DFT results

r2SCAN gives orthorhombic CdHgZn3Te5 in Imm2 a volumetric mass density of 6.114 g/cc, a mean distance to the closest neighbouring atom of 2.694 Å, a cell parameter a of 4.436 Å, a unit cell dimension b of 4.436 Å, a c lattice constant of 31.66 Å and an average nearest-neighbor distance at the 4-coordinate Te site of 2.727 Å. r2SCAN predicts that triclinic Zn4SeS3F4 in P1 has a volumetric mass density of 3.537 g/cc, a mean distance to the closest neighbouring atom of 2.012 Å, a cell parameter a of 5.949 Å, a unit cell dimension b of 6.259 Å, a c lattice constant of 6.545 Å and a mean Se–neighbor distance (3 nearest neighbors) of 2.368 Å. r2SCAN gives cubic Zr3MnO in Pm-3m a volumetric mass density of 6.500 g/cc, a mean distance to the closest neighbouring atom of 2.409 Å, a cell parameter a of 4.449 Å and an average nearest-neighbor distance at the 12-coordinate Mn site of 3.146 Å. HSE06 gives cubic YInF6 in Fm-3m a volumetric mass density of 3.443 g/cc, a mean distance to the closest neighbouring atom of 2.090 Å, a cell parameter a of 8.494 Å and an average nearest-neighbor distance at the 6-coordinate In site of 2.078 Å. r2SCAN gives tetragonal MgScZnPt in P4mm a volumetric mass density of 7.857 g/cc, a mean distance to the closest neighbouring atom of 2.786 Å, a cell parameter a of 3.262 Å, a c lattice constant of 6.547 Å and an average nearest-neighbor distance at the 14-coordinate Zn site of 3.045 Å. r2SCAN gives trigonal PtAg in P-3m1 a volumetric mass density of 15.66 g/cc, a mean distance to the closest neighbouring atom of 2.788 Å, a cell parameter a of 2.788 Å, a c lattice constant of 9.544 Å and an average nearest-neighbor distance at the 12-coordinate Pt site of 2.828 Å. r²SCAN+D3(BJ) gives orthorhombic Ta2MoVS8 in Pmm2 a volumetric mass density of 5.659 g/cc, a mean distance to the closest neighbouring atom of 2.413 Å, a cell parameter a of 3.263 Å, a unit cell dimension b of 12.19 Å, a c lattice constant of 5.646 Å and an average nearest-neighbor distance at the 6-coordinate Mo site of 2.420 Å. r2SCAN gives tetragonal Ba4Zn3AgGe4 in I-42m a volumetric mass density of 5.879 g/cc, a mean distance to the closest neighbouring atom of 2.904 Å, a cell parameter a of 6.455 Å, a c lattice constant of 15.51 Å and an average nearest-neighbor distance at the 4-coordinate Ag site of 2.777 Å. r2SCAN gives tetragonal ScPtPd2 in P4/mmm a volumetric mass density of 11.97 g/cc, a mean distance to the closest neighbouring atom of 2.809 Å, a cell parameter a of 3.981 Å, a c lattice constant of 3.963 Å and an average nearest-neighbor distance at the 12-coordinate Sc site of 2.811 Å. r2SCAN gives tetragonal Mo5RhAl2 in P-4m2 a volumetric mass density of 8.812 g/cc, a mean distance to the closest neighbouring atom of 2.522 Å, a cell parameter a of 4.903 Å, a c lattice constant of 4.990 Å and an average nearest-neighbor distance at the 14-coordinate Rh site of 2.865 Å. r2SCAN predicts that rhombohedral Ca2SeTe in R3m has a volumetric mass density of 3.012 g/cc, a mean distance to the closest neighbouring atom of 2.898 Å, a cell parameter a of 4.797 Å, a c lattice constant of 23.80 Å and an average nearest-neighbor distance at the 4-coordinate Ca site of 2.954 Å. PBEsol gives monoclinic Ag2PbGeS2Se2 in C2 a volumetric mass density of 6.373 g/cc, a mean distance to the closest neighbouring atom of 2.414 Å, a cell parameter a of 10.46 Å, a unit cell dimension b of 6.799 Å, a c lattice constant of 6.751 Å and a lattice angle β of the conventional cell of 128.8 degrees.